Ge1 P6 Si2 Zn3 (#5)
functional: r2SCAN meta-GGA
volume per atom: 19.2 Å^3/atom